| crystal | method | relative energy E_rel (reference: P6222 structure) [meV/atom] |
|---|---|---|
| α-quartz SiO2 | r2SCAN | -8.24 |